Calculated properties

RhNi4 in I4/m, (110) surface, 7.9 Å film by DFT-PBEsol -> surface energy σ 2.74 J m⁻²